crystal, space group, case, functional, remark, result, experimental value
SrCaZn2Sn2(11-20) slab, "P3m1, #156", 9.3 Å film, vdW-DF2, -, D(E) averaged from about 0.2 eV below to about 0.2 eV above EF 0.172 states/eV per atom, -
CoPtSi(110) slab, "F-43m, #216", 5.8 Å film, DFT (PBEsol), -, D(E) averaged from about 0.2 eV below to about 0.2 eV above EF 0.879 states/eV per atom; spin polarisation of the electronic states near the Fermi level -61.30 %; highest spin moment of any atom 0.998 Bohr magnetons, -
Zr3TaSe7Te, "Cm, #8", "2D sheet, 2 layers", r2SCAN+D3(BJ), -, D(E) averaged from about 0.2 eV below to about 0.2 eV above EF 0.323 states/eV per atom, -
WMoSi2(110) slab, "P4mm, #99", 11.2 Å film, HSEsol, -, D(E) averaged from about 0.2 eV below to about 0.2 eV above EF 0.387 states/eV per atom, -
PdCu4(010) slab, "C2/m, #12", 5.5 Å film, r2SCAN+rVV10, doubtful, D(E) averaged from about 0.2 eV below to about 0.2 eV above EF 0.406 states/eV per atom, -
RhNi4Al5(110) slab, "P4/mmm, #123", 6.1 Å film, r2SCAN+rVV10, -, D(E) averaged from about 0.2 eV below to about 0.2 eV above EF 0.485 states/eV per atom, -
ScPtNiSn, "F-43m, #216", -, r2SCAN meta-GGA, -, D(E) averaged from about 0.2 eV below to about 0.2 eV above EF 0.549 states/eV per atom; mean Fermi velocity ⟨vF⟩ 4.869 10⁵ m/s, -
RuNi5(010) slab, "Pmmn, #59", 15.0 Å film, r2SCAN meta-GGA, -, D(E) averaged from about 0.2 eV below to about 0.2 eV above EF 0.924 states/eV per atom; spin polarisation of the electronic states near the Fermi level -52.16 %; highest spin moment of any atom 1.554 Bohr magnetons, -
Pd2In3, "P-3m1, #164", -, SCAN+rVV10, -, D(E) averaged from about 0.2 eV below to about 0.2 eV above EF 0.267 states/eV per atom, -
Mg2YAg, F-43m, "(110) surface, 5.0 Å film", r2SCAN+D3(BJ)+SOC, -, D(E) averaged from about 0.2 eV below to about 0.2 eV above EF 0.717 states/eV per atom, -
L10 CoNi, P4/mmm, -, rMGGAC, -, D(E) averaged from about 0.2 eV below to about 0.2 eV above EF 1.090 states/eV per atom; mean Fermi velocity ⟨vF⟩ 3.212 10⁵ m/s; spin polarisation of the electronic states near the Fermi level -76.59 %; highest spin moment of any atom 2.014 Bohr magnetons, "CoNi (Fm-3m): ordered moment = 1.8 μB (for Co, neutron diffraction)"
W3MoCr2, P4/mmm, "(110) surface, 6.5 Å film", HSE12+SOC, -, D(E) averaged from about 0.2 eV below to about 0.2 eV above EF 0.511 states/eV per atom, -